DFT results

At the r²SCAN level, amorphous Sr0.7Nb0.3O1.45 on GaN (remark: a learned potential made the glass) shows a density ρ of the insulating film of 4.317 g/cm³ and a high-frequency dielectric constant of the insulator of 3.255. According to r²SCAN, monoclinic La$_4$YN$_4$ (C2/m) has a nearest-neighbour bond length d(La–N) of 2.44 Å and a nearest-neighbour bond length d(Y–N) of 2.49 Å. According to HSE06 + SOC, holes in BiTeSe3 (P21/m) has a S (900 K, doping 1e+18 cm⁻³) of -2 μV K⁻¹, a S (900 K, doping 1e+19 cm⁻³) of -2 μV K⁻¹ and a S (900 K, doping 1e+20 cm⁻³) of -2 μV K⁻¹. According to r²SCAN, monoclinic Ta$_{10}$W (C2/m) has a chroma C* of 5.